With transition-state theory on ωB97M-V//r2SCAN+rVV10, we obtain for the reaction Ru(dmbd)(CO)2* + H2 → RuH(CO)2(dmbd·H)* on β-Si3N4(0001) with 6.0 OH and 6.0 NH per nm², carrying the product of Ru(dmbd)(CO)3 → Ru(dmbd)(CO)2* + CO (1.50 nm² supercell, gas pressure 10 Pa) (remark: not checked against measurements; a lower path may exist; the product can fall back, so it assumes a further step that takes 1 s; the saddle may be that of another motion; the slab has a lower form) a log10 of the net rate per site in s⁻¹, ignoring competing reactions (150 °C) of -4.5, a log10 of the net rate per site in s⁻¹, ignoring competing reactions (250 °C) of -5.4, a log10 of the net rate per site in s⁻¹, ignoring competing reactions (350 °C) of -6.2 and a log10 of the net rate per site in s⁻¹, ignoring competing reactions (450 °C) of -6.8.
With scalar-relativistic ωB97M-V, we obtain for a pair of neutral N and Cl atoms in vacuum (state: lowest found, energy reference: free atoms) (remark: not checked against measurements) an interaction energy (0.1 Å apart) of 8948.8 eV, an interaction energy (0.125 Å apart) of 6293.2 eV, an interaction energy (0.15 Å apart) of 4661.1 eV, an interaction energy (0.2 Å apart) of 2803.9 eV, an interaction energy (0.25 Å apart) of 1793.3 eV and an interaction energy (0.3 Å apart) of 1191.5 eV.
Calculations on an O atom (neighbours Zn at 2.02 Å (which has 4 O), In at 2.11 Å (5 O), In at 2.12 Å (5 O), In at 2.27 Å (5 O); 2.54 Å from the defect) at an O vacancy (charge +2; the missing O was bonded to 3 In; nearest metals In at 2.1 Å, In at 2.2 Å, In at 2.2 Å, Zn at 3.0 Å and In at 3.2 Å) in InGaZnO4 in the amorphous phase (1 eV broadening applied, energy calibrant: measured ZnO peak) with LAK with a full core hole on r2SCAN geometries (remark: such values missed their lab check; a learned potential made the glass) yield an onset of the O K-edge absorption (where the cross-section reaches 0.25 Mb) of 531.51 eV, a centroid of the O K-edge absorption (over 528 to 548 eV) of 538.25 eV, a peak energy of the O K-edge absorption (1st of 3 peaks) of 533.4 eV, a peak energy of the O K-edge absorption (2nd of 3 peaks) of 536.8 eV and a peak energy of the O K-edge absorption (3rd of 3 peaks) of 542.5 eV.
With a collision-limit estimate on CCSD(T)//PBE0-D3(BJ), we obtain for the gas-phase reaction RuCp(allyl)(CO) → Ru(allyl)(CO) + Cp (remark: not checked against measurements) a log10 of an upper bound on the high-pressure rate constant in s⁻¹ (200 °C) of -28.8, a log10 of an upper bound on the high-pressure rate constant in s⁻¹ (300 °C) of -20.1 and a log10 of an upper bound on the high-pressure rate constant in s⁻¹ (400 °C) of -14.0.
With r2SCAN+rVV10, we obtain for the etch step (*O)3SiF + HCOOH(g) → (*O)2SiF(OCHO) + *OH (HCOOH breaking the Si-O back bond) on amorphous SiO2 with 4.1 OH per nm² (at the Si that starts bonded to F at 1.59, O at 1.60, O at 1.61 and O at 1.63 Å, whose 1.63 Å bond breaks, 1.45 nm² cell) (remark: one patch of a glass that a learned potential made; one site of one small amorphous model; the reference surface relaxed to a lower form; the surface is metastable, as it has a lower form) a zero-point correction to the activation barrier (from the adsorbed state) of -0.05 eV, a zero-point correction to the transition-state energy (relative to the separated reactants) of 0.01 eV, a zero-point correction to the adsorption energy before reaction of 0.05 eV and a zero-point correction to the reaction energy (from the separated reactants to the product) of 0.00 eV.
Calculations on LiMg2Tl (Fm-3m) (r2SCAN structure) with r2SCAN + spin-orbit coupling + Boltzmann transport with a constant relaxation time (remark: the same calculation in r2SCAN missed its lab check on Hall coefficients for a constant mean free path; the lattice has imaginary phonons at 295 K in one or more functionals) yield an ordinary weak-field Hall coefficient at 295 K (negative if electron-like) of 3.52 ×10⁻¹⁰ m³/C.
Calculations on B(O) in α-SnO with r2SCAN+rVV10 (remark: this charge state isn't settled) yield a Bader charge of the B atom (defect charge +2) of 0.57 e and a Bader charge of the B atom (defect charge -1) of -0.93 e.
Calculations on gaseous MnI(CO)4 (name: tetracarbonyliodomanganese) with ωB97M-V//ωB97X-D3(BJ) (remark: not checked against measurements; far from the other functionals; a ground state's spin is unsure) yield an adiabatic ionization energy of 7.39 eV.
With RPBE on r2SCAN geometries, we obtain for Sn(N) in ZrN (#225) (rich limits from the elemental reference phases or the onset of spontaneous vacancy formation, neglecting secondary compound phases) (remark: not checked against measurements) a solution energy (Zr-rich, Sn from bulk Sn) of 6.64 eV and a solution energy (N-rich, Sn from bulk Sn) of 8.61 eV.
Calculations on Pd2Si (#189) (exactly stoichiometric) with r2SCAN + transition-state theory with r2SCAN vibrations (remark: this method missed its lab check on diffusion in compounds; a lower path may exist; may depend on the cell's size; the crystal distorts easily, so it may depend on the cell) yield a Arrhenius activation energy at 300 °C of the net-transport (not tracer) diffusivity of Si (in the basal plane) of 3.07 eV and an activation volume of the net-transport (not tracer) diffusivity of Si (in the basal plane) of 1.51 atomic volumes.
With PBE0-D3(BJ)//ωB97X-D3(BJ), we obtain for an intermediate in the gas-phase oxidative addition of H2 to Ru(CH2CHCH2)2 to give RuH2(CH2CHCH2)2 (S = 0, new bonds formed and old bonds not yet broken) (remark: not checked against measurements) an enthalpy at 298 K relative to the separated reactants of -68.6 kJ/mol.
With HSE06, we obtain for H interstitial near the amorphous ZrO2/amorphous SiO2 interface (z = 1.3 Å into a-SiO2 (z = 0 at interface 1), nearest bonded atoms 1 O at q = +1 and 1 Si at q = -1) (remark: one site in one model; a metastable level; the H stays a proton, with its electrons on the stack's own atoms; its depth differs with its charge; this method missed its lab check; includes rebonding) a mass-weighted displacement ΔQ between the charge states (0/-1) of 4.6 amu^½ Å.
Calculations on polar Pca2₁ HfO2 containing Sr on 3.12% of cation sites together with compensating O-site vacancies on 1.56% of O sites (in-plane lattice fixed to the polar phase's (111) plane at -1% biaxial strain, most stable orientation of this phase, one Hf31SrO63 special quasirandom structure) with r2SCAN+rVV10 (remark: not checked against measurements) yield a shortest edge of the pseudocubic cell of 5.005 Å, a middle edge of the pseudocubic cell of 5.049 Å and a longest edge of the pseudocubic cell of 5.221 Å.
With harmonic transition-state theory on rev-vdW-DF2, we obtain for the reaction Ir(chd)* → Ir* + chd* on Ir(211) (chd: 1,3-cyclohexadiene) (remark: this method missed its lab check on barriers; the barrier may be far too high, as the path may not begin at the reactant's lowest pose; DFT didn't follow the whole path) a log10 of the forward rate constant in s⁻¹ (200 °C) of 3.8, a log10 of the forward rate constant in s⁻¹ (300 °C) of 5.6, a log10 of the forward rate constant in s⁻¹ (400 °C) of 6.8 and a log10 of the backward rate constant in s⁻¹ (300 °C, per site at unit coverages) of 4.8.
With B2GP-PLYP-D3(BJ)//ωB97X-D3(BJ), we obtain for the gas-phase ion-pair formation e⁻ + MoMe(CO)2 → Mo(CO)2⁺ + CH3⁻ + e⁻ (remark: not checked against measurements) a thermochemical threshold energy at 0 K of 9.74 eV.
Calculations on an O atom (bonded to 2 In and 1 Ga; 3.77 Å from the defect) at an O vacancy (charge 0; the missing O was bonded to 1 In and 2 Ga; nearest metals Ga at 1.6 Å, In at 2.2 Å, Ga at 3.1 Å, Ga at 3.7 Å and In at 3.8 Å) in amorphous ternary oxide containing indium and gallium in a mole ratio of 1 to 1 with r²SCAN (remark: not checked against measurements; a learned potential made the glass; with the core hole its sign may differ) yield an initial-state O 1s binding-energy shift (relative to its element's mean in the defect-free film) of 0.16 eV and an initial-state O 1s binding-energy shift (relative to the same atom without the defect) of -0.02 eV.